DFT results

| Crystal | Symmetry | Method | Calculated band gap [eV] |
|---|---|---|---|
| Ba2PtAl | R3m | DFT (PBEsol) | 0.00 |